When Ga₃AlN₃As in Pm, monoclinic (-2.4% (001) biaxial strain) is calculated with mBEEF, the density of states within about 0.2 eV of the Fermi level is 0.057 states/eV per atom.